First-principles data

r2SCAN gives tetragonal MnCo4Ge6 [#121] a site-resolved magnetic moment (Mn) of 4.27 Bohr magnetons and a site-resolved magnetic moment (Co) of 0.19 Bohr magnetons. r2SCAN predicts that tetragonal Ni6RuCu [#123] has a site-resolved magnetic moment (Ru) of 1.59 Bohr magnetons.